Simulation summary

Calculations on ordered Ta₀.₅Nb₀.₅W (space group Fm3̄m, no. 225) with PET-OMAD-S (machine-learned potential) yield a K0 of 224 GPa.